3C-GaP, Ge incorporated on the P sublattice (Ge(P)), charge 0, spin 1/2, about C1 symmetry, nucleus: P with 4 Ga at 2.35 to 2.37 Å, 3.83 Å from the atom with the most spin
functional: HSE06
remark: sensitive to the k-mesh; the isotropic part lacks core polarization
³¹P HFC A_xx (principal value of smallest magnitude): 4.56 MHz
³¹P principal hyperfine coupling constant (intermediate in magnitude): 4.63 MHz
strongest principal phosphorus-31 hyperfine coupling: 40.4 MHz

zinc blende InP (F-43m, cubic), C incorporated on the P sublattice complexed with C incorporated on the P sublattice (C(P)–C(P)), charge +1, spin 1/2, about Cs symmetry, nucleus: P with 4 In at 2.54 to 2.61 Å, 4.88 Å from the atom with the most spin, mean of 2 alike
functional: HSE06
remark: this charge is never the stable one; the isotropic part lacks core polarization
³¹P HFC A_xx (principal value of smallest magnitude): 74.5 MHz
³¹P principal hyperfine coupling constant (intermediate in magnitude): 75.7 MHz
strongest principal phosphorus-31 hyperfine coupling: 102 MHz